Simulation summary

formula  space group  case  method  remark  result
c-elemental silicon  -  interstitial Mn complexed with substitutional Au, total magnetic moment 3 μB for q = +1 and 4 μB for q = 0  DD-r2SCAN  may be a broken-symmetry spin state; such values missed their lab check  emission bandwidth at 0 K for electron capture by a center of charge +1 0.09 eV; spectral width of the emission at T = 0 K (h⁺ capture, initial q = 0) 0.10 eV
HfZrO4 (hafnium zirconate)  Pc, No. 7  N at the O position, 2Hf+2Zr-coordinated O site (mean 2.19 Å), net spin polarization 1 μB in the 0 charge state and 0 μB in the -1 charge state, 0 state taken in its metastable configuration  HISS  one charge is never the lowest (negative U); the host also self-traps holes; such values missed their lab check  spectral width of the emission at T = 0 K (h⁺ capture, initial q = -1) 0.53 eV